[RPBE] Cs3KAg2Sb2 in Pm: effective mass of electrons = 0.33 m_0
[DFT-LDA] LaSc2S4I in P4/mmm: effective mass of electrons = 0.71 m_0
[DFT (PBEsol)] Cs2SnCl3I3 in R3m: effective mass of electrons = 0.28 m_0
[r2SCAN meta-GGA] Mg3CdO4 in Pm-3m, -1.5% biaxial strain in the (111) plane: effective mass of electrons = 0.29 m_0
[DFT (PBEsol)] SbGa4PAs4 in Cm (remark: doubtful: the gap is so narrow that the bands may be inverted): effective mass of electrons = 0.24 m_0
[DFT (PBEsol)] SrSc2ZrO6 in R32: effective mass of electrons = 0.69 m_0
[DFT (PBE)] RbFeTe2 in C2/c (remark: doubtful): effective mass of electrons = 2.38 m_0
[MS2] SnGeSe4 in I-4, -0.75% biaxial strain in the (001) plane: effective mass of electrons = 0.29 m_0
[DFT (PBEsol)] Al5P4As in Imm2 (remark: doubtful): effective mass of electrons = 0.31 m_0
[mBJ] Na6S5O in P31m: effective mass of electrons = 0.43 m_0
[DFT (PBE)] TaNbO5 in Cm: effective mass of electrons = 0.77 m_0
[PBE+D3(BJ)] Al8Te2Se5S in Pm (remark: doubtful): effective mass of electrons = 0.47 m_0